DFT results

r2SCAN+rVV10 run on free-standing Hf0.5Zr0.5O2 slab (parent phase: antipolar orthorhombic Pbca, orientation: (210), cation layers: 3), hkl relative to a 10.0 Å × 5.2 Å × 5.1 Å cell, alternating Hf and Zr cation planes, unpassivated (remark: not checked against measurements; it may have no barrier to the lower form; only metastable) finished: diagonal component of the surface stress tensor along the 5.06 Å cell edge (tension positive) = -1.79 N/m, tension-positive surface stress at right angles to the cell's 5.06 Å side = 3.73 N/m, absolute shear surface stress along the 5.06 Å lattice vector = 0.00 N/m